formula & method & remark & adsorption energy referenced to the isolated gas-phase atom (negative if bound) [eV] \\
\hline
single W adatom on the Cu(111) surface whose outermost layer is one-quarter Ni & r²SCAN+rVV10 & this method missed its lab check on metal adatoms; the added element's arrangement is assumed & -3.823 \\